{"formula": "La2NiCuSi4", "sg": "Amm2", "xc": "r2SCAN", "a [Å]": 4.101, "unit cell dimension b [Å]": 4.249, "unit-cell parameter c [Å]": 16.81, "D_calc [g cm⁻³]": 5.810, "mean NN distance [Å]": 2.555}
{"formula": "In2HfSiO7", "sg": "Cm, #8", "case": "uniaxially strained by -0.8% along [001]", "xc": "HSE06", "a [Å]": 6.586, "unit cell dimension b [Å]": 8.883, "unit-cell parameter c [Å]": 5.176, "D_calc [g cm⁻³]": 6.131, "mean NN distance [Å]": 1.825, "shortest center-to-vertex distance in the In coordination polyhedron [Å]": 2.041}
{"formula": "In5AlP5Sb", "sg": "Pmm2, #25", "case": "uniaxially strained by +2% along [100]", "xc": "r2SCAN", "a [Å]": 4.282, "unit cell dimension b [Å]": 4.198, "unit-cell parameter c [Å]": 17.60, "D_calc [g cm⁻³]": 4.608, "mean NN distance [Å]": 2.549, "shortest center-to-vertex distance in the Al coordination polyhedron [Å]": 2.425}
{"formula": "Mn2N", "sg": "Pbcn, #60", "case": "spin-paired calculation", "xc": "PBEsol", "a [Å]": 4.453, "unit cell dimension b [Å]": 5.218, "unit-cell parameter c [Å]": 4.557, "D_calc [g cm⁻³]": 7.773, "mean NN distance [Å]": 1.857, "measured": "Mn2N (phase not stated): density 6.572 g/cm³ (X-ray density)"}
{"formula": "LaAlTiO5", "sg": "C2/c, #15", "case": "biaxially strained by +1.5% in the (001) plane", "xc": "HSE06", "a [Å]": 6.949, "unit cell dimension b [Å]": 9.075, "unit-cell parameter c [Å]": 7.101, "D_calc [g cm⁻³]": 4.779, "mean NN distance [Å]": 1.880, "shortest center-to-vertex distance in the La coordination polyhedron [Å]": 2.318}
{"formula": "Ag4Co", "sg": "Ibam, #72", "case": "uniaxially strained by +1.5% along [100]", "xc": "PBEsol", "a [Å]": 5.552, "unit cell dimension b [Å]": 12.39, "unit-cell parameter c [Å]": 4.624, "D_calc [g cm⁻³]": 10.24, "mean NN distance [Å]": 2.582, "shortest center-to-vertex distance in the Ag coordination polyhedron [Å]": 2.597}
{"formula": "La5Ag4Sn", "sg": "P4/mmm", "xc": "r2SCAN", "a [Å]": 3.833, "unit-cell parameter c [Å]": 19.31, "D_calc [g cm⁻³]": 7.286, "mean NN distance [Å]": 3.310, "shortest center-to-vertex distance in the Sn coordination polyhedron [Å]": 3.388, "first-shell Sn bond distance (max.) [Å]": 4.041}
{"formula": "Ti2SnPtS8", "sg": "P2/m", "case": "-0.5% biaxial strain in the (001) plane", "xc": "r2SCAN+D3(BJ)", "a [Å]": 6.031, "unit cell dimension b [Å]": 3.490, "unit-cell parameter c [Å]": 11.45, "D_calc [g cm⁻³]": 4.590, "mean NN distance [Å]": 2.431, "shortest center-to-vertex distance in the Sn coordination polyhedron [Å]": 2.508}
{"formula": "CrRu2MgZn", "sg": "Pmmn, #59", "case": "biaxially strained by +0.75% in the (100) plane", "xc": "r2SCAN", "a [Å]": 2.931, "unit cell dimension b [Å]": 16.30, "unit-cell parameter c [Å]": 5.903, "D_calc [g cm⁻³]": 8.096, "mean NN distance [Å]": 2.573, "shortest center-to-vertex distance in the Cr coordination polyhedron [Å]": 2.503}
{"formula": "Mg3Lu4Al", "sg": "P4/mmm, #123", "xc": "r2SCAN", "a [Å]": 3.647, "unit-cell parameter c [Å]": 14.73, "D_calc [g cm⁻³]": 6.781, "mean NN distance [Å]": 3.153, "shortest center-to-vertex distance in the Mg coordination polyhedron [Å]": 3.193, "first-shell Mg bond distance (max.) [Å]": 3.786}
{"formula": "BeHg3SeTe3", "sg": "Amm2, #38", "xc": "r2SCAN", "a [Å]": 4.402, "unit cell dimension b [Å]": 8.828, "unit-cell parameter c [Å]": 12.56, "D_calc [g cm⁻³]": 7.298, "mean NN distance [Å]": 2.580, "shortest center-to-vertex distance in the Be coordination polyhedron [Å]": 2.460}
{"formula": "C14H6Br2O2", "sg": "P-1, #2", "case": "at 4 GPa", "xc": "rVV10", "a [Å]": 6.608, "unit cell dimension b [Å]": 7.752, "unit-cell parameter c [Å]": 10.82, "D_calc [g cm⁻³]": 2.562, "mean NN distance [Å]": 1.256, "shortest center-to-vertex distance in the C coordination polyhedron [Å]": 1.084}